| Crystal | Space group | Functional | Result | measured |
|---|---|---|---|---|
| beta-TeI | - | r2SCAN+rVV10 | density 5.34 g/cm^3; signed distance to the hull of all other phases (positive above) 42 meV atom⁻¹; cohesive energy Ec 2.03 eV per atom | density 5.56 g/cm³ (β, single crystal) |
| Br1 O3 Ti1 Y1 | #12 | r2SCAN meta-GGA | volume per atom 15.8 Å³/atom | - |
| Ba3 Ir4 Si4 | #217 | DFT (PBEsol) | density 9.55 g/cm^3; DOS(EF) 0.62 per eV per atom | - |
| Au1 Ba1 Br1 | #164 | HSE06 hybrid DFT | calculated energy gap 0.06 eV | - |